{"compound": "MgSc₄C₂S", "space_group": "P6̄m2", "system": "(112̄0) face, 8.4 Å thin film", "method": "PBEsol", "work function [eV]": 3.23}
{"compound": "ordered SnSi₁.₅Ge₀.₅C₂", "space_group": "Imm2", "system": "(010) face, 5.1 Å thin film", "method": "r2SCAN+SOC", "work function [eV]": 5.09}
{"compound": "Mg₂Zn₃Ga₄", "space_group": "Fmmm", "system": "(110) face, 4.4 Å thin film", "method": "HSE06", "remark": "doubtful: the cells may differ in a second way, such as a distortion that only some of them made, so their differences needn't come from the stated change", "work function [eV]": 4.14}
{"compound": "NbSiSe", "space_group": "P4/nmm", "system": "two-dimensional crystal, 2 layers thick", "method": "HISS+SOC", "remark": "doubtful", "work function [eV]": 4.67}
{"compound": "Y₂Rh₂In", "space_group": "Immm", "system": "(010) face, 11.6 Å thin film", "method": "WC", "work function [eV]": 3.38}
{"compound": "TaWMo₂", "space_group": "P4/mmm", "system": "(110) face, 9.0 Å thin film", "method": "HSE06", "work function [eV]": 4.71}
{"compound": "BaMgAu", "space_group": "P6̄2m", "system": "(101̄0) face, 21.0 Å thin film", "method": "rMS-RPBEl", "work function [eV]": 1.97}
{"compound": "FePt₄", "space_group": "I4/m", "system": "(110) face, 4.3 Å thin film", "method": "r2SCAN", "work function [eV]": 5.51}